Simulation summary

With PBEsol on rescaled r²SCAN geometries, we obtain for an added argon atom in amorphous Ta36Si14N50 (in one cell, at the highest saddle of the easiest endless path, with nearby atoms N 2.45, N 2.46, Ta 2.52, N 2.54, N 2.56, Ta 2.58, Ta 2.64, Ta 3.09 Å away, without zero-point energy) (remark: not checked against measurements; the glass itself settled at a site, which makes this unsure; the chain of hops may not join up in DFT; for H in metallic glasses such barriers are mostly above the measured ones; a learned potential made the glass) a diffusion activation energy of 4.79 eV.
Calculations on an added boron atom in amorphous TaN (in one cell, at the highest saddle of the easiest endless path, with nearby atoms N 2.03, Ta 2.08, Ta 2.13, Ta 2.26, Ta 2.27, Ta 2.28, Ta 2.53 Å away, without zero-point energy) with RPBE on rescaled r²SCAN geometries (remark: not checked against measurements; a most stable site has a host atom moved to another place, and a lower one may have been missed; for H in metallic glasses such barriers are mostly above the measured ones; a learned potential made the glass) yield a diffusion activation energy of 3.28 eV.
With PBEsol on rescaled r²SCAN geometries, we obtain for an added sulfur atom in amorphous Ti35Si22N43 (mean over cells, without zero-point energy) (remark: not checked against measurements; a site's energy may be too low, if the glass itself settled; a most stable site has a host atom moved to another place, and a lower one may have been missed; the glass itself settled at a site, which makes this unsure; the glass itself settled at a saddle, which makes this unsure; for H in metallic glasses such barriers are mostly above the measured ones; a learned potential made the glass) a diffusion activation energy of 3.31 eV.
Calculations on an added chlorine atom in amorphous TaC (in one cell, at the highest saddle of the easiest endless path, with nearby atoms Ta 2.36, Ta 2.39, Ta 2.44, C 2.50, C 2.50, Ta 2.86, Ta 2.97 Å away, without zero-point energy) with RPBE on rescaled r²SCAN geometries (remark: not checked against measurements; a site's energy may be too low, if the glass itself settled; a most stable site has a host atom moved to another place, and a lower one may have been missed; an unconverged hop may be higher; for H in metallic glasses such barriers are mostly above the measured ones; a learned potential made the glass) yield a diffusion activation energy of 3.74 eV.
Calculations on an extra S atom in amorphous W2N (in one cell, at the highest saddle of the easiest endless path, with nearby atoms W 2.28, W 2.28, W 2.32, W 2.36, N 2.40, N 2.58, W 2.86 Å away, without zero-point energy) with PBEsol on rescaled r²SCAN geometries (remark: not checked against measurements; a most stable site has a host atom moved to another place, and a lower one may have been missed; an unconverged hop may be higher; for H in metallic glasses such barriers are mostly above the measured ones; a learned potential made the glass) yield a diffusion activation energy of 3.19 eV.
Calculations on an added carbon atom in amorphous Ta4N5 (in one cell, at the highest saddle of the easiest endless path, with nearby atoms N 1.50, Ta 2.02, Ta 2.06, Ta 2.37 Å away, without zero-point energy) with r²SCAN (remark: not checked against measurements; a most stable site has a host atom moved to another place, and a lower one may have been missed; an unconverged hop may be higher; for H in metallic glasses such barriers are mostly above the measured ones; a learned potential made the glass) yield a diffusion activation energy of 4.15 eV.
With r²SCAN, we obtain for an added argon atom in amorphous MoN (in one cell, at the highest saddle of the easiest endless path, with nearby atoms Mo 2.30, N 2.39, N 2.42, Mo 2.50, N 2.51 Å away, without zero-point energy) (remark: not checked against measurements; the glass itself settled at a site, which makes this unsure; a saddle's energy may be too low, if the glass itself settled; a most stable site has a host atom moved to another place, and a lower one may have been missed; for H in metallic glasses such barriers are mostly above the measured ones; a learned potential made the glass) a diffusion activation energy of 5.06 eV.
With RPBE on rescaled r²SCAN geometries, we obtain for an added bromine atom in amorphous Ta2N (mean over cells, without zero-point energy) (remark: not checked against measurements; a cell of the glass isn't fully settled; the settled glass's own saddles weren't calculated, which makes the barrier unsure; a most stable site has a host atom moved to another place, and a lower one may have been missed; an unconverged hop may be higher; a site's energy may be too low, if the glass itself settled; for H in metallic glasses such barriers are mostly above the measured ones; a learned potential made the glass) a diffusion activation energy of 3.91 eV.
Calculations on an added carbon atom in amorphous Ta50C25N25 (in one cell, at the highest saddle of the easiest endless path, with nearby atoms N 1.92, Ta 2.10, Ta 2.16, Ta 2.18, Ta 2.33 Å away, without zero-point energy) with PBEsol on rescaled r²SCAN geometries (remark: not checked against measurements; a most stable site has a host atom moved to another place, and a lower one may have been missed; exchange with the host's own atoms wasn't searched, and may be easier; for H in metallic glasses such barriers are mostly above the measured ones; a learned potential made the glass) yield a diffusion activation energy of 2.92 eV.
With RPBE on rescaled r²SCAN geometries, we obtain for an added boron atom in amorphous WSi2 (mean over cells, without zero-point energy) (remark: not checked against measurements; a site's energy may be too low, if the glass itself settled; the glass itself settled at a site, which makes this unsure; a most stable site has a host atom moved to another place, and a lower one may have been missed; for H in metallic glasses such barriers are mostly above the measured ones; a learned potential made the glass) a diffusion activation energy of 1.81 eV.
With RPBE on rescaled r²SCAN geometries, we obtain for an extra Br atom in amorphous Ru50Ta50 (mean over cells, without zero-point energy) (remark: not checked against measurements; a site's energy may be too low, if the glass itself settled; a most stable site has a host atom moved to another place, and a lower one may have been missed; the chain of hops may not join up in DFT; for H in metallic glasses such barriers are mostly above the measured ones; a learned potential made the glass) a diffusion activation energy of 2.47 eV.
Calculations on an extra O atom in amorphous Mo36Si18N46 (mean over cells, without zero-point energy) with r²SCAN (remark: not checked against measurements; the glass itself settled at a saddle, which makes this unsure; a most stable site has a host atom moved to another place, and a lower one may have been missed; for H in metallic glasses such barriers are mostly above the measured ones; a learned potential made the glass) yield a diffusion activation energy of 3.09 eV.
Calculations on an added argon atom in amorphous TiSi (in one cell, at the highest saddle of the easiest endless path, with nearby atoms Ti 2.28, Ti 2.30, Ti 2.79 Å away, without zero-point energy) with RPBE on rescaled r²SCAN geometries (remark: not checked against measurements; a site's energy may be too low, if the glass itself settled; a most stable site has a host atom moved to another place, and a lower one may have been missed; for H in metallic glasses such barriers are mostly above the measured ones; a learned potential made the glass) yield a diffusion activation energy of 2.93 eV.
Calculations on an added chlorine atom in amorphous W4N (mean over cells, without zero-point energy) with r²SCAN (remark: not checked against measurements; a most stable site has a host atom moved to another place, and a lower one may have been missed; an unconverged hop may be higher; for H in metallic glasses such barriers are mostly above the measured ones; a learned potential made the glass) yield a diffusion activation energy of 3.19 eV.